Simulation summary

Zr3CuAl3Si2 (P-62m), (10-10) surface plane, 5.8 Å film by PBEsol -> specific surface energy 1.9 J/m^2
Ca3Cu8Ga3 (P-1), neutral Cu on the Ga site (4-fold site), 28-atom cell, from the pure elements by HSE06 (remark: doubtful: it includes the strain energy of another functional's geometry) -> formation enthalpy 0.6 eV
omega-phase titanium, (10-11) surface plane, 15.9 Å film by spline MEAM (force field) -> specific surface energy 1.6 J/m^2 [experiment: Ti (phase not stated): mean surface energy = 1.7 J/m² (high temperature, printed temperature unit doubtful)]
AlB2-type chromium diboride, (10-11) surface plane, 9.6 Å film by LDA -> magnetization M 0.0 μB/atom
La3FeAl3Si2 (P-62m) by HSE06 (remark: doubtful: it includes the strain energy of another functional's geometry) -> heat of formation -0.4 eV/atom
InSnBi (I4mm) by HSE06 -> computed electronic band gap 0.0 eV
Ba2CaAg2S4 (C2/m), (010) surface, 4.0 Å film by HSE06 -> ionisation energy 4.5 eV
Ta2NbW5 (Pmm2), neutral W vacancy (site 2 of 3), 32-atom cell by r2SCAN+SOC -> DOS within ~0.4 eV of E_F 0.784 states/eV per atom
Hf4RuRh3 (I4/mmm), Ta replacing Hf, 1 in 16 by PBEsol -> energy of substitution 1.2 eV
LiHg2TlS4 (I-42m), Au substituting for Hg, 1 in 8 by r2SCAN (remark: doubtful) -> total magnetic moment per cell 0.333 Bohr magnetons, highest spin magnetic moment among all atomic sites 0.090 Bohr magnetons
Pb2HgS2I2 (C2/m), (010) surface plane, 4.4 Å film by HSE06 -> mean NN distance 2.641 angstrom, film thickness (nucleus to nucleus) 2.941 angstrom, shortest nearest-neighbor distance 2.373 angstrom
MgCr5Se8 (I-4m2) by PBEsol -> a-axis lattice constant 7.446 angstrom, unit-cell parameter c 10.52 angstrom
V6MnIn (Pm-3), neutral vanadium on the In site, 32-atom cell by r2SCAN+rVV10 -> DOS within ~0.4 eV of E_F 0.922 states/eV per atom
In5GaSb6 (C2), (100) surface plane, 20.5 Å film by HISS+SOC -> electron affinity 4.0 eV
Al4P2AsSb (P3m1), (11-20) surface, 6.0 Å film by PBEsol -> specific surface energy 0.7 J/m^2
FeCo3 (I4/mmm) by PET-OMat-S (machine-learned potential) -> heat of formation 0.0 eV/atom
half-Heusler TbPtSb by PBEsol -> volume per atom 23 Å³/atom
AlB2-type manganese diboride, vanadium replacing Mn, 1 in 8 by r2SCAN -> energy of substitution -0.8 eV
LuVO4 (C2/c), Se substituting for V, 1 in 4 by HSE06 -> a-axis lattice constant 4.997 angstrom, unit-cell parameter c 11.05 angstrom, average distance from the impurity site to the 4 nearest atoms 1.759 angstrom, relative variation of the volume per atom 1.001 %
Mo3RuCo2Si3 (P3m1), (11-20) surface, 3.9 Å film by HSEsol -> DOS within ~0.2 eV of E_F 0.492 states/eV per atom
BaCuZn2 (R3m), (11-20) surface plane, 8.6 Å film by r2SCAN -> mean NN distance 2.661 angstrom, film thickness (nucleus to nucleus) 7.376 angstrom, shortest nearest-neighbor distance 2.448 angstrom
HfP2O6F2 (P-3m1) by HSE06+D3 -> computed direct gap E_g,dir 6.740 eV
VRu2Zn (Fm-3m), (110) surface plane, 6.3 Å film by r2SCAN -> electron work function 4.7 eV
K2MnCl6 (potassium hexachloromanganate(IV)) (Fm-3m) by PBEsol+DMFT -> long-time d-shell moment in the paramagnet (maximum over sites) 3.239 Bohr magnetons, maximum instantaneous local moment of a d shell 3.450 Bohr magnetons